compound; symmetry; theory; result
FrAuH3; I4/mmm; r²SCAN shifted to the HSE06 gap; "lowest photon energy with direct absorption coefficient α_dir ≥ 1 μm⁻¹ 4.00 eV; theoretical absorption onset relative to the band gap 0.23 eV; lowest photon energy with direct absorption coefficient α_dir ≥ 10 μm⁻¹ 4.02 eV; α_direct at λ = 589 nm 0.00 per μm; ideal solar cell efficiency for a 0.5 μm thick absorber with direct absorption only 0.0 %"
orthorhombic Ga₂Sn₂S₅; Pna2₁, orthorhombic; r2SCAN; "minimum Ga–S interatomic distance 2.25 Å; minimum Sn–S interatomic distance 2.63 Å"